Relaxed structures from a DFT study of a Si vacancy near the interface of Si4O5N2 on Si(001)

They can include metastable forms and reference structures, such as a clean host or a free molecule. Learned potentials proposed many of the starting structures, and made any amorphous part.

A periodic cell (H6N22O54Si153), relaxed in r2SCAN:
235
Lattice="11.5491 0 0 0 11.5491 0 -0.5436 -0.5228 28.8671" pbc="T T T"
O 10.89 7.294 0.157
O 0.384 11.342 0.329
O 3.288 11.312 0.35
Si 10.289 11.413 0.525
Si 9.287 3.838 0.588
O 5.142 6.03 0.617
Si 4.932 11.248 0.647
Si 2.178 3.558 0.668
Si 4.559 7.54 0.676
Si 5.169 3.282 0.837
Si 9.452 7.446 1.008
Si 2.26 7.59 1.042
Si 1.833 11.345 1.153
Si 9.558 1.782 1.847
O 5.526 8.076 1.874
Si 1.783 5.523 2.048
Si 9.542 9.571 1.991
Si 5.455 5.232 2.058
Si 5.467 1.458 2.159
Si 9.369 5.516 2.244
Si 1.828 1.824 2.261
Si 5.515 9.666 2.325
Si 1.808 9.42 2.42
Si 7.57 1.71 3.295
Si 7.38 5.593 3.438
Si 7.604 9.643 3.426
Si 11.351 1.838 3.462
Si 11.392 5.548 3.457
Si 3.638 5.557 3.538
Si 11.327 9.442 3.556
Si 3.683 1.716 3.671
Si 3.672 9.568 3.794
Si 7.486 7.595 4.737
Si 7.489 3.642 4.765
Si 7.572 -0.076 4.862
Si 11.371 3.694 4.899
Si 3.685 7.505 4.92
Si 11.345 7.482 4.855
Si 11.363 11.422 4.853
Si 3.689 3.683 4.953
Si 3.623 11.451 5.121
Si 9.404 3.692 6.201
Si 1.722 7.514 6.241
Si 5.633 7.541 6.226
Si 9.393 7.514 6.176
Si 1.739 3.676 6.285
Si 5.639 3.667 6.252
Si 5.652 11.418 6.281
Si 9.464 11.428 6.251
Si 1.657 11.413 6.363
Si 5.625 1.772 7.645
Si 9.439 1.791 7.619
Si 1.735 5.614 7.644
Si 5.647 5.614 7.601
Si 9.403 5.615 7.588
Si 1.73 9.419 7.641
Si 5.622 9.458 7.605
Si 9.434 9.45 7.563
Si 1.687 1.799 7.697
Si 3.672 1.72 8.963
Si 7.536 1.769 9.008
Si 3.703 5.597 8.973
Si 7.526 5.613 9.012
Si 11.331 5.634 8.986
Si 3.7 9.393 8.986
Si 7.532 9.454 8.976
Si 11.341 9.473 8.967
Si 11.309 1.847 9.059
Si 7.527 -0.173 10.35
Si -0.178 -0.137 10.332
Si 3.645 3.643 10.301
Si -0.17 7.571 10.344
Si 3.668 11.332 10.31
Si 7.496 3.685 10.37
Si 3.782 7.472 10.428
Si 7.555 7.547 10.371
Si 11.246 3.78 10.455
Si 1.765 -0.176 11.694
Si 9.464 -0.065 11.693
Si 5.548 3.564 11.676
Si 1.724 3.655 11.663
Si 1.778 7.551 11.685
Si 9.471 7.652 11.727
Si 5.571 11.266 11.68
Si 9.282 3.863 11.887
Si 5.747 7.394 11.884
Si 5.535 1.627 13.022
Si 1.75 5.586 12.962
Si 1.723 1.744 13.066
Si 9.389 1.828 13.101
Si 1.823 9.467 13.086
Si 9.493 9.595 13.068
Si 5.742 5.305 13.222
Si 5.673 9.419 13.153
Si 9.239 5.914 13.278
Si -0.211 5.515 14.27
Si 3.676 5.602 14.338
Si -0.207 1.736 14.436
Si 7.424 1.719 14.408
Si 3.645 1.768 14.442
Si -0.12 9.461 14.414
Si 3.736 9.43 14.514
Si 7.629 9.569 14.511
Si 7.105 4.005 14.99
Si 7.842 7.309 15.167
Si 0.02 7.411 15.556
Si -0.192 -0.191 15.818
Si 3.715 -0.145 15.813
Si 11.24 3.66 15.785
Si 3.518 3.755 15.769
Si 3.842 7.454 15.837
Si 7.612 -0.05 16.069
Si 8.969 3.97 16.52
Si 5.552 4.432 16.719
Si 5.987 6.732 16.662
Si 9.586 7.1 16.712
Si 1.744 0.173 17.035
Si 1.802 6.883 16.956
H 1.788 1.672 17.058
Si 1.649 4.375 17.086
Si 5.559 -0.061 17.289
N 9.311 5.442 17.332
Si 9.667 -0.009 17.477
O 8.191 2.811 17.477
O 6.607 7.032 18.164
O 1.436 7.844 18.245
O 5.358 10.115 18.224
N 5.6 1.376 18.345
O 6.037 3.983 18.263
N 9.782 7.637 18.369
O 9.528 10.247 18.45
O 10.177 1.173 18.537
Si 6.883 2.605 18.458
O 1.925 3.716 18.569
Si 9.711 5.996 18.884
Si 1.837 -0.053 19.365
O 11.14 5.454 19.429
Si 9.405 8.939 19.388
N 3.556 -0.086 19.606
O 3.429 8.678 19.619
Si 4.428 9.96 19.57
Si 4.523 1.357 19.737
Si 7.177 7.074 19.692
Si 1.821 8.379 19.714
O 7.493 2.267 19.916
Si 10.851 1.334 20.028
N 1.029 1.481 19.951
Si 1.893 3.04 20.045
N 7.806 8.669 19.963
N 8.488 5.922 20.053
N 1.186 9.992 20.065
N 3.463 2.532 20.562
H 6.05 6.811 20.595
O 7.581 -0.308 20.737
O 1.347 7.105 20.691
O 10.368 9.022 20.745
Si 0.425 5.71 20.808
O 5.425 9.733 20.822
O 10.584 -0.005 20.888
O 10.18 2.529 20.902
O 1.296 4.298 20.989
Si 7.035 9.744 21.033
Si 7.09 1.2 21.104
Si -0.118 10.199 21.173
N 5.413 1.229 21.251
Si 8.982 5.669 21.677
Si 3.931 1.612 22.045
N 10.716 5.895 22.005
H 3.012 0.472 22.072
Si 9.251 2.702 22.241
O 8.605 4.177 22.178
O 7.997 1.677 22.35
O 8.029 6.7 22.488
O 7.339 9.281 22.57
O 0.511 10.383 22.668
Si 7.21 7.832 23.29
O 5.615 7.471 23.35
O 3.987 2.037 23.623
O 10.119 2.471 23.577
H 1.204 4.721 23.731
Si 10.928 6.179 23.698
O 10.779 7.762 24.067
Si 0.985 10.908 24.156
H 7.041 4.398 24.325
N 0.823 5.468 24.298
O 3.209 8.111 24.337
O 2.491 -0.038 24.351
O 9.607 5.554 24.426
O 0.024 0.572 24.61
Si 4.691 7.532 24.681
Si 3.578 1.05 24.898
Si 10.458 1.684 24.945
N 7.811 7.758 24.898
N 0.862 9.503 25.127
N 7.087 4.957 25.165
Si 8.358 6.096 25.306
Si 10.889 8.768 25.343
O 4.89 0.263 25.431
O 4.588 6.041 25.36
O 9.77 9.926 25.446
Si 2.177 8.513 25.544
O 9.191 0.933 25.621
N 5.36 8.626 25.83
O 10.988 2.793 25.984
Si 1.32 5.554 25.954
Si 7.043 8.84 26.027
N 7.255 10.563 26.035
O 3.022 1.974 26.107
Si 5.712 5.155 26.165
O 1.784 7.083 26.202
Si 8.883 11.025 26.263
O 2.453 4.48 26.39
Si 5.909 -0.077 26.667
O 10.867 7.921 26.717
O 2.94 9.375 26.669
N 5.078 3.687 26.805
N 8.85 6.164 26.931
Si 3.382 3.298 27.011
N -0.018 5.261 27.007
Si 4.437 9.102 27.188
O 6.461 1.307 27.309
Si -0.417 3.622 27.357
O 6.274 6.042 27.416
Si 10.438 6.518 27.419
O 7.447 8.385 27.542
Si 6.056 2.761 27.942
Si 7.611 6.8 27.944
N 5.08 10.541 27.899
O 9.212 11.016 27.857
O 0.694 2.839 28.22
O 4.366 7.892 28.243
O 9.861 3.6 28.324
O 7.41 3.44 28.509
H 1.188 7.315 28.557
N 3.167 2.986 28.73

A periodic cell (H6N22O54Si153, charge +2, net moment 2 μB), relaxed in r2SCAN:
235
Lattice="11.5491 0 0 0 11.5491 0 -0.5436 -0.5228 28.8671" pbc="T T T"
O 10.907 7.287 0.153
O 0.398 11.338 0.362
O 3.304 11.321 0.39
Si 10.297 11.413 0.519
Si 9.297 3.838 0.561
O 5.156 6.029 0.636
Si 4.952 11.267 0.639
Si 2.185 3.56 0.664
Si 4.583 7.545 0.679
Si 5.173 3.272 0.823
Si 9.466 7.442 0.992
Si 2.282 7.598 1.049
Si 1.844 11.353 1.171
Si 9.56 1.789 1.838
O 5.555 8.089 1.873
Si 9.553 9.566 1.988
Si 5.472 5.227 2.067
Si 1.799 5.529 2.063
Si 5.48 1.47 2.188
Si 9.39 5.513 2.231
Si 1.833 1.842 2.285
Si 5.545 9.669 2.345
Si 1.829 9.416 2.45
Si 7.591 1.716 3.302
Si 11.345 1.855 3.45
Si 7.406 5.587 3.435
Si 7.631 9.648 3.438
Si 3.651 5.545 3.546
Si 11.401 5.554 3.451
Si 11.33 9.463 3.554
Si 3.686 1.712 3.689
Si 3.699 9.576 3.812
Si 7.509 7.593 4.736
Si 7.504 3.647 4.776
Si 11.361 7.49 4.848
Si 11.362 11.447 4.843
Si 7.593 -0.069 4.87
Si 11.374 3.706 4.9
Si 3.711 7.496 4.929
Si 3.698 3.683 4.977
Si 3.647 11.448 5.155
Si 9.417 3.701 6.21
Si 1.732 7.521 6.232
Si 5.663 7.546 6.23
Si 9.41 7.523 6.175
Si 5.691 -0.092 6.307
Si 9.479 -0.104 6.26
Si 1.735 3.678 6.286
Si 5.657 3.673 6.264
Si 1.642 11.407 6.348
Si 9.474 1.805 7.633
Si 1.733 5.623 7.637
Si 5.671 5.617 7.613
Si 9.425 5.625 7.594
Si 1.655 9.42 7.64
Si 5.611 9.479 7.591
Si 9.439 9.463 7.557
Si 1.737 1.783 7.678
Si 5.702 1.813 7.701
Si 3.705 5.626 8.946
Si 3.638 9.482 8.911
Si 7.529 9.524 8.942
Si 3.716 1.748 8.959
Si 11.37 1.757 9.024
Si 7.558 5.648 9.03
Si 11.34 5.605 9.003
Si 11.275 9.371 9.043
Si 7.631 1.874 9.098
Si 3.67 -0.177 10.313
Si 7.538 -0.125 10.347
Si 3.784 3.677 10.286
Si 3.582 7.574 10.289
Si 7.453 7.623 10.314
Si -0.165 11.343 10.338
Si -0.1 3.679 10.371
Si 7.746 3.819 10.526
Si 11.177 7.445 10.498
Si 1.871 3.607 11.641
Si 5.513 7.694 11.629
Si 1.768 -0.21 11.704
Si 9.468 -0.169 11.68
Si 5.58 -0.143 11.68
Si 5.694 3.722 11.673
Si 1.67 7.512 11.695
Si 9.139 7.469 11.931
Si 9.759 3.811 12.004
Si 5.581 5.726 12.883
Si 5.605 1.781 13.021
Si 1.764 5.529 12.958
Si 1.776 1.711 13.071
Si 9.525 1.722 13.081
Si 1.776 9.425 13.091
Si 5.601 9.55 13.132
Si 9.395 9.512 13.109
Si 7.799 6.088 13.723
Si 11.18 5.128 13.976
Si 3.705 5.676 14.321
Si 3.709 1.796 14.422
Si 7.543 1.807 14.353
Si -0.191 9.318 14.392
Si -0.144 1.57 14.474
Si 3.687 9.465 14.521
Si 7.539 9.734 14.547
Si 7.496 4.059 15.019
Si -0.217 7.145 15.318
Si 7.542 7.612 15.513
Si 3.663 3.787 15.713
Si 3.735 -0.103 15.806
Si -0.23 3.533 15.774
Si -0.175 11.188 15.841
Si 3.709 7.486 15.852
Si 7.629 0.082 16.063
Si 5.721 4.501 16.622
Si 9.096 3.853 16.668
Si 9.473 7.054 16.729
Si 1.636 6.83 16.839
Si 5.79 6.831 16.87
Si 1.749 0.151 17.018
H 1.665 1.647 16.975
Si 1.735 4.34 17.031
Si 5.574 -0.014 17.289
N 9.277 5.402 17.368
Si 9.678 -0.043 17.48
O 8.275 2.722 17.596
O 1.297 7.836 18.106
O 6.134 3.987 18.157
O 5.382 10.132 18.175
N 5.611 1.385 18.378
O 6.328 6.974 18.414
N 9.768 7.62 18.354
O 9.44 10.226 18.443
O 10.23 1.122 18.523
Si 6.904 2.597 18.503
O 1.97 3.678 18.514
Si 9.688 5.992 18.912
Si 1.846 -0.061 19.345
O 11.114 5.418 19.414
O 3.383 8.671 19.419
Si 9.375 8.916 19.389
Si 4.417 9.932 19.498
N 3.563 -0.104 19.587
Si 1.774 8.364 19.574
Si 4.528 1.334 19.764
Si 7.124 7.049 19.835
N 1.044 1.471 19.932
Si 10.869 1.309 20.031
O 7.438 2.304 19.994
Si 1.913 3.028 20.012
N 7.788 8.645 19.98
N 1.17 9.974 19.995
N 8.475 5.92 20.086
N 3.475 2.526 20.555
O 1.343 7.091 20.569
O 7.536 -0.316 20.737
O 10.371 8.999 20.718
Si 0.431 5.698 20.77
O 5.389 9.665 20.761
O 10.601 -0.029 20.889
O 10.169 2.498 20.887
O 1.312 4.293 20.933
H 6.1 6.804 20.852
Si 6.995 9.732 21.027
Si -0.102 10.168 21.149
Si 7.065 1.188 21.152
N 5.387 1.188 21.293
Si 9.004 5.656 21.702
N 10.745 5.886 21.995
H 2.946 0.502 22.068
Si 3.903 1.611 22.058
Si 9.258 2.68 22.242
O 8.625 4.162 22.188
O 8.005 1.652 22.378
O 8.074 6.701 22.521
O 7.296 9.274 22.566
O 0.558 10.341 22.633
Si 7.215 7.826 23.297
O 5.627 7.439 23.366
O 3.971 2.034 23.634
O 10.144 2.461 23.566
H 1.245 4.736 23.727
Si 10.951 6.174 23.693
O 10.788 7.758 24.055
Si 1.008 10.88 24.129
H 7.046 4.394 24.329
N 0.846 5.47 24.299
O 3.22 8.103 24.348
O 2.511 -0.065 24.353
O 9.631 5.547 24.428
O 0.037 0.542 24.565
Si 4.7 7.522 24.691
Si 3.582 1.034 24.903
Si 10.491 1.665 24.926
N 7.824 7.759 24.904
N 0.874 9.489 25.119
N 7.097 4.957 25.167
Si 8.374 6.093 25.299
Si 10.9 8.758 25.334
O 4.905 0.264 25.436
O 4.591 6.038 25.381
O 9.781 9.916 25.444
O 9.222 0.929 25.621
Si 2.187 8.505 25.552
N 5.372 8.626 25.835
O 11.046 2.764 25.967
Si 1.334 5.551 25.955
Si 7.057 8.838 26.03
N 7.273 10.562 26.043
O 3.029 1.951 26.123
Si 5.724 5.154 26.168
O 1.801 7.075 26.223
Si 8.904 11.022 26.254
O 2.459 4.467 26.396
Si 5.929 -0.075 26.662
O 10.88 7.91 26.709
O 2.945 9.371 26.682
N 5.085 3.681 26.806
N 8.859 6.157 26.929
Si 3.391 3.287 27
N -0.009 5.248 27.004
Si 4.446 9.104 27.185
O 6.486 1.304 27.317
Si -0.408 3.607 27.334
O 6.281 6.033 27.429
Si 10.449 6.509 27.41
O 7.455 8.383 27.549
Si 6.065 2.757 27.931
Si 7.62 6.797 27.935
N 5.088 10.548 27.903
O 9.24 11.012 27.854
O 0.682 2.836 28.243
O 9.844 3.566 28.271
O 4.385 7.905 28.257
O 7.394 3.455 28.533
H 1.194 7.337 28.574
N 3.171 2.982 28.734

A periodic cell (H6N22O54Si153, charge -4), relaxed in r2SCAN:
235
Lattice="11.5491 0 0 0 11.5491 0 -0.5436 -0.5228 28.8671" pbc="T T T"
O 10.881 7.293 0.159
O 0.401 11.325 0.253
O 3.274 11.311 0.305
Si 10.309 11.42 0.527
Si 9.271 3.824 0.584
O 5.13 6.025 0.611
Si 2.184 3.563 0.689
Si 4.54 7.531 0.672
Si 4.913 11.25 0.663
Si 5.162 3.277 0.861
Si 9.444 7.451 1.032
Si 2.246 7.584 1.047
Si 1.824 11.346 1.128
Si 9.528 1.774 1.821
O 5.525 8.091 1.834
Si 1.761 5.516 2.049
Si 9.524 9.592 1.983
Si 5.441 5.225 2.065
Si 5.445 1.446 2.164
Si 1.801 1.826 2.24
Si 9.351 5.503 2.235
Si 5.508 9.671 2.326
Si 1.793 9.427 2.41
Si 7.55 1.726 3.267
Si 11.32 1.846 3.426
Si 7.363 5.6 3.437
Si 11.366 5.564 3.448
Si 7.593 9.641 3.422
Si 3.615 5.558 3.533
Si 11.309 9.452 3.55
Si 3.647 1.719 3.661
Si 3.656 9.564 3.786
Si 7.558 -0.065 4.849
Si 7.447 3.646 4.771
Si 7.473 7.597 4.756
Si 11.331 11.445 4.832
Si 11.331 3.701 4.882
Si 3.649 7.506 4.934
Si 11.31 7.493 4.864
Si 3.644 3.686 4.956
Si 3.584 11.445 5.114
Si 9.371 3.703 6.201
Si 5.606 7.548 6.23
Si 9.37 7.521 6.2
Si 9.448 11.434 6.245
Si 1.686 3.692 6.286
Si 5.596 3.688 6.256
Si 1.682 7.53 6.254
Si 1.602 11.423 6.349
Si 5.621 11.425 6.256
Si 5.59 1.773 7.623
Si 9.425 1.797 7.611
Si 1.67 5.626 7.65
Si 5.601 5.624 7.605
Si 9.379 5.62 7.598
Si 1.633 9.443 7.637
Si 5.576 9.479 7.587
Si 9.41 9.469 7.56
Si 1.649 1.807 7.69
Si 3.639 1.754 8.949
Si 3.612 9.475 8.924
Si 7.503 9.488 8.945
Si 7.507 1.775 8.972
Si 3.645 5.633 8.961
Si 7.491 5.622 9.013
Si 11.283 5.625 9.028
Si 11.27 9.417 9.039
Si 11.285 1.843 9.076
Si 3.641 -0.171 10.314
Si 7.508 -0.153 10.338
Si 11.344 -0.157 10.344
Si 3.633 3.673 10.296
Si 7.53 3.665 10.349
Si 3.595 7.579 10.319
Si 7.5 7.599 10.331
Si 11.222 3.768 10.494
Si 11.203 7.504 10.484
Si 5.567 3.691 11.627
Si 5.546 7.631 11.631
Si 1.742 -0.175 11.704
Si 5.557 -0.16 11.681
Si 9.442 -0.132 11.702
Si 1.73 3.681 11.677
Si 1.688 7.521 11.714
Si 9.277 3.871 11.94
Si 9.246 7.461 11.918
Si 5.803 5.675 12.868
Si 5.581 1.765 13.021
Si 1.804 5.573 13.049
Si 1.742 1.754 13.066
Si 9.433 1.782 13.062
Si 1.783 9.457 13.09
Si 5.629 9.514 13.112
Si 9.426 9.517 13.081
Si 8.167 5.682 13.409
Si 11.255 5.376 14.099
Si 3.862 5.676 14.259
Si -0.183 1.715 14.446
Si 7.501 1.742 14.402
Si 3.687 1.815 14.422
Si -0.167 9.384 14.414
Si 3.718 9.457 14.509
Si 7.572 9.602 14.534
Si 7.531 3.979 15.052
Si 7.686 7.403 15.308
Si -0.07 7.274 15.462
Si 3.696 3.819 15.704
Si -0.179 -0.244 15.798
Si 3.751 -0.102 15.798
Si -0.172 3.652 15.797
Si 3.813 7.469 15.828
Si 7.634 -0.019 16.055
Si 5.769 4.469 16.609
Si 9.147 3.854 16.661
Si 9.534 7.07 16.693
Si 5.929 6.8 16.754
Si 1.749 6.869 16.87
Si 1.76 0.183 17.001
Si 1.781 4.378 17.031
H 1.741 1.679 17.059
Si 5.599 -0.033 17.283
N 9.317 5.416 17.379
Si 9.696 -0.024 17.458
O 8.354 2.74 17.686
O 6.149 3.98 18.193
O 1.437 7.829 18.205
O 5.391 10.134 18.224
O 6.461 7.002 18.325
N 5.664 1.369 18.406
N 9.791 7.636 18.37
O 10.256 1.125 18.546
Si 6.952 2.61 18.508
O 9.52 10.257 18.473
O 2.065 3.743 18.558
Si 9.727 6.008 18.891
Si 1.867 -0.042 19.325
Si 9.419 8.933 19.378
O 11.149 5.449 19.451
Si 4.45 9.961 19.55
N 3.581 -0.084 19.621
O 3.444 8.683 19.59
Si 1.833 8.377 19.655
Si 4.566 1.344 19.764
Si 7.18 7.072 19.764
N 1.075 1.504 19.948
Si 10.9 1.331 20.026
O 7.444 2.328 20.034
Si 1.953 3.058 20.015
N 7.829 8.671 19.988
N 1.208 9.995 20.034
N 8.513 5.935 20.085
N 3.508 2.535 20.583
O 1.369 7.117 20.673
O 10.391 9.027 20.743
O 7.593 -0.297 20.782
Si 0.457 5.716 20.8
H 6.134 6.831 20.767
O 5.438 9.723 20.815
O 10.644 0.01 20.924
O 10.19 2.514 20.9
O 1.339 4.309 20.976
Si 7.046 9.747 21.038
Si 7.084 1.202 21.166
Si -0.08 10.192 21.154
N 5.41 1.18 21.316
Si 9.016 5.666 21.689
N 10.751 5.888 22.018
H 2.965 0.491 22.082
Si 3.919 1.602 22.056
Si 9.273 2.691 22.243
O 8.641 4.173 22.198
O 8.016 1.67 22.405
O 8.074 6.69 22.53
O 7.335 9.274 22.582
O 0.556 10.351 22.659
Si 7.224 7.822 23.297
O 5.629 7.451 23.358
O 3.974 2.033 23.635
O 10.158 2.465 23.571
H 1.236 4.738 23.73
Si 10.943 6.172 23.707
O 10.785 7.758 24.067
Si 1.001 10.887 24.147
H 7.059 4.391 24.326
N 0.838 5.466 24.309
O 3.217 8.088 24.335
O 2.503 -0.057 24.36
O 9.627 5.549 24.446
O 0.036 0.552 24.596
Si 4.702 7.518 24.688
Si 3.581 1.042 24.91
Si 10.478 1.672 24.942
N 7.819 7.756 24.905
N 0.868 9.488 25.124
N 7.095 4.955 25.163
Si 8.367 6.094 25.315
Si 10.893 8.76 25.347
O 4.897 0.257 25.431
O 4.598 6.026 25.357
O 9.776 9.92 25.438
Si 2.186 8.5 25.544
O 9.202 0.919 25.599
N 5.362 8.62 25.827
O 11.008 2.776 25.982
Si 1.324 5.544 25.97
Si 7.044 8.835 26.033
N 7.258 10.558 26.029
O 3.017 1.966 26.109
Si 5.72 5.139 26.172
O 1.792 7.074 26.208
Si 8.887 11.019 26.264
O 2.462 4.471 26.381
O 2.95 9.38 26.647
Si 5.91 -0.087 26.679
O 10.87 7.909 26.713
N 5.08 3.674 26.797
N 8.851 6.164 26.936
Si 3.385 3.289 27.026
N -0.023 5.253 27.003
Si 4.438 9.095 27.194
O 6.465 1.301 27.298
Si -0.413 3.608 27.366
O 6.282 6.043 27.406
Si 10.437 6.51 27.433
O 7.446 8.38 27.542
O 9.218 11.013 27.845
N 5.08 10.53 27.898
Si 6.049 2.749 27.961
Si 7.614 6.797 27.963
O 0.722 2.852 28.205
O 4.341 7.861 28.21
O 9.851 3.572 28.301
O 7.416 3.45 28.454
H 1.18 7.319 28.559
N 3.172 2.984 28.724

A periodic cell (H6N22O54Si153, charge -3, net moment 1 μB), relaxed in r2SCAN:
235
Lattice="11.5491 0 0 0 11.5491 0 -0.5436 -0.5228 28.8671" pbc="T T T"
O 10.885 7.292 0.164
O 0.388 11.335 0.291
O 3.275 11.314 0.327
Si 10.293 11.419 0.531
Si 9.277 3.83 0.59
O 5.131 6.026 0.621
Si 2.182 3.561 0.686
Si 4.545 7.534 0.68
Si 4.916 11.249 0.664
Si 5.165 3.279 0.862
Si 9.447 7.448 1.028
Si 2.248 7.586 1.05
Si 1.823 11.347 1.144
Si 9.532 1.78 1.835
O 5.524 8.086 1.854
Si 9.524 9.583 1.99
Si 5.443 5.228 2.072
Si 1.766 5.519 2.053
Si 5.446 1.451 2.173
Si 9.354 5.508 2.244
Si 1.806 1.828 2.253
Si 5.503 9.669 2.334
Si 1.792 9.424 2.417
Si 7.552 1.72 3.287
Si 11.324 1.85 3.441
Si 7.366 5.598 3.445
Si 7.591 9.643 3.43
Si 3.617 5.556 3.542
Si 11.371 5.559 3.457
Si 11.309 9.451 3.556
Si 3.65 1.717 3.675
Si 3.653 9.564 3.795
Si 7.457 3.646 4.777
Si 7.471 7.598 4.755
Si 11.331 11.444 4.835
Si 7.556 -0.069 4.862
Si 11.337 3.701 4.894
Si 3.654 7.505 4.936
Si 11.315 7.491 4.864
Si 3.651 3.685 4.965
Si 3.582 11.444 5.124
Si 9.377 3.701 6.211
Si 5.608 7.545 6.234
Si 9.372 7.52 6.198
Si 9.45 -0.113 6.251
Si 1.692 3.688 6.295
Si 5.604 3.68 6.261
Si 1.686 7.526 6.255
Si 5.62 11.423 6.265
Si 1.6 11.425 6.355
Si 5.596 1.769 7.633
Si 9.428 1.795 7.621
Si 5.613 5.621 7.613
Si 9.378 5.621 7.607
Si 1.633 9.442 7.638
Si 5.58 9.475 7.594
Si 9.414 9.466 7.566
Si 1.649 1.804 7.699
Si 1.676 5.625 7.658
Si 3.612 9.474 8.924
Si 7.506 9.484 8.95
Si 3.642 1.752 8.955
Si 7.511 1.775 8.984
Si 3.651 5.628 8.963
Si 7.496 5.619 9.026
Si 11.286 5.624 9.034
Si 11.274 9.413 9.042
Si 11.288 1.843 9.086
Si 3.644 -0.175 10.316
Si 7.512 -0.156 10.341
Si 11.347 -0.161 10.346
Si 3.637 3.67 10.3
Si 3.599 7.579 10.316
Si 7.504 7.597 10.339
Si 7.542 3.665 10.363
Si 11.221 3.767 10.501
Si 11.206 7.502 10.488
Si 5.572 3.689 11.631
Si 5.547 7.632 11.634
Si 1.745 -0.178 11.709
Si 5.56 -0.163 11.684
Si 9.446 -0.132 11.706
Si 1.733 3.681 11.68
Si 1.692 7.518 11.718
Si 9.252 7.458 11.927
Si 9.287 3.882 11.961
Si 5.793 5.674 12.871
Si 5.584 1.762 13.024
Si 1.744 1.753 13.068
Si 9.439 1.784 13.065
Si 1.807 5.571 13.053
Si 1.786 9.454 13.096
Si 5.63 9.513 13.117
Si 9.429 9.518 13.084
Si 8.147 5.69 13.422
Si 11.257 5.369 14.093
Si 3.857 5.675 14.265
Si -0.179 1.712 14.449
Si 7.505 1.74 14.402
Si 3.689 1.814 14.424
Si -0.166 9.382 14.418
Si 3.721 9.457 14.514
Si 7.573 9.604 14.535
Si 7.527 3.977 15.055
Si 7.687 7.404 15.31
Si -0.069 7.268 15.459
Si 3.696 3.818 15.708
Si -0.174 -0.246 15.802
Si 3.751 -0.102 15.802
Si -0.172 3.65 15.797
Si 3.813 7.468 15.833
Si 7.635 -0.018 16.059
Si 5.768 4.468 16.616
Si 9.146 3.853 16.663
Si 9.537 7.067 16.697
Si 5.929 6.8 16.757
Si 1.748 6.869 16.875
Si 1.761 0.181 17.007
Si 1.781 4.375 17.037
H 1.742 1.678 17.054
Si 5.6 -0.031 17.289
N 9.319 5.415 17.38
Si 9.698 -0.024 17.463
O 8.352 2.737 17.68
O 6.152 3.981 18.195
O 1.434 7.831 18.205
O 5.39 10.134 18.222
O 6.467 7.003 18.322
N 5.664 1.37 18.407
N 9.791 7.635 18.368
O 10.259 1.126 18.545
Si 6.953 2.609 18.512
O 9.519 10.254 18.47
O 2.063 3.738 18.558
Si 9.728 6.006 18.894
Si 1.87 -0.042 19.333
Si 9.419 8.932 19.38
O 11.151 5.451 19.451
N 3.584 -0.084 19.622
O 3.445 8.683 19.584
Si 4.451 9.96 19.55
Si 1.834 8.377 19.657
Si 4.567 1.345 19.768
Si 7.181 7.072 19.767
N 1.076 1.503 19.949
Si 10.901 1.331 20.028
O 7.449 2.325 20.034
Si 1.954 3.057 20.019
N 7.83 8.67 19.99
N 1.211 9.995 20.038
N 8.514 5.936 20.087
N 3.509 2.535 20.585
O 1.371 7.116 20.673
O 10.394 9.025 20.742
O 7.595 -0.298 20.783
Si 0.459 5.716 20.801
H 6.131 6.829 20.766
O 5.439 9.721 20.814
O 10.643 0.008 20.922
O 10.193 2.514 20.901
O 1.34 4.31 20.977
Si 7.047 9.746 21.04
Si 7.087 1.202 21.169
Si -0.079 10.191 21.156
N 5.412 1.182 21.319
Si 9.018 5.666 21.691
N 10.753 5.889 22.02
H 2.968 0.492 22.086
Si 3.922 1.604 22.06
Si 9.275 2.691 22.244
O 8.644 4.173 22.2
O 8.019 1.67 22.407
O 8.075 6.688 22.536
O 7.336 9.273 22.584
O 0.553 10.352 22.664
Si 7.226 7.823 23.299
O 5.631 7.45 23.364
O 3.976 2.034 23.641
O 10.161 2.465 23.573
H 1.259 4.759 23.725
Si 10.946 6.173 23.709
O 10.785 7.758 24.073
Si 1.001 10.888 24.151
H 7.056 4.394 24.33
N 0.84 5.467 24.314
O 3.218 8.091 24.343
O 2.503 -0.056 24.367
O 9.632 5.548 24.452
O 0.036 0.551 24.606
Si 4.704 7.519 24.692
Si 3.581 1.043 24.913
Si 10.477 1.672 24.943
N 7.821 7.756 24.91
N 0.87 9.49 25.131
N 7.098 4.954 25.17
Si 8.37 6.094 25.317
O 4.896 0.259 25.441
O 4.598 6.027 25.365
Si 10.895 8.761 25.351
O 9.777 9.92 25.449
O 9.201 0.922 25.605
Si 2.186 8.502 25.551
N 5.365 8.62 25.836
O 11.002 2.776 25.988
Si 1.327 5.547 25.972
Si 7.047 8.835 26.037
N 7.258 10.559 26.037
O 3.021 1.966 26.119
Si 5.722 5.142 26.176
O 1.795 7.076 26.219
Si 8.888 11.022 26.266
O 2.463 4.473 26.393
Si 5.911 -0.086 26.683
O 10.872 7.911 26.721
O 2.95 9.378 26.66
N 5.082 3.676 26.806
N 8.853 6.162 26.94
Si 3.387 3.29 27.028
N -0.019 5.253 27.01
Si 4.44 9.095 27.198
O 6.464 1.3 27.314
Si -0.413 3.61 27.366
O 6.281 6.04 27.417
Si 10.44 6.511 27.434
O 7.448 8.381 27.548
N 5.081 10.531 27.907
O 9.215 11.019 27.852
Si 6.053 2.752 27.962
Si 7.615 6.796 27.962
O 0.716 2.845 28.212
O 4.349 7.868 28.226
O 9.859 3.581 28.317
O 7.417 3.448 28.476
H 1.184 7.315 28.562
N 3.172 2.986 28.734
